Q: What does r2SCAN give for Gd2B3C2 (space group Cmmm, no. 65)?
A: The shear modulus is 65.0 GPa, the modulus of elasticity is 170 GPa, the transverse contraction ratio is 0.31, the theoretical density is 7.07 g/cm^3, the bulk modulus is 146 GPa and the Ranganathan–Ostoja-Starzewski anisotropy index is 10.

Q: What does r²SCAN+U give for the calcium silver nickel oxide CaAg3Ni4O12 (space group Im-3, no. 204)?
A: The shear modulus is 90.6 GPa, the modulus of elasticity is 233 GPa, the transverse contraction ratio is 0.28, the theoretical density is 6.60 g/cm^3, the bulk modulus is 179 GPa and the Ranganathan–Ostoja-Starzewski anisotropy index is 0.00.

Task: estimate the r2SCAN result for Heusler Ru2TiSn (space group Fm-3m).
Answer: shear modulus 123 GPa, modulus of elasticity 312 GPa, transverse contraction ratio 0.27, theoretical density 10 g/cm^3, bulk modulus 225 GPa and Ranganathan–Ostoja-Starzewski anisotropy index 0.00

Q: What does r2SCAN give for Sc3Zr2 intermetallic (space group C2/c, no. 15)?
A: The shear modulus is 39.2 GPa, the modulus of elasticity is 99.3 GPa, the transverse contraction ratio is 0.27, the theoretical density is 4.39 g/cm^3, the bulk modulus is 70.7 GPa and the Ranganathan–Ostoja-Starzewski anisotropy index is 0.03.